First-principles data

1. GaPbIO6 (No. 149), ε_biax = -0.5% in the (0001) plane: SCAN computed min. direct gap 2.499 eV